We ran GGA-PBE on Zn2MnO4 (zinc manganese oxide) (space group Imma, orthorhombic) and found that its total magnetic moment per atom is 0.00 μB per atom. When LaMn4Sn2 (space group P4/nmm) is calculated with r²SCAN, the total magnetic moment per atom is 0.56 μB per atom.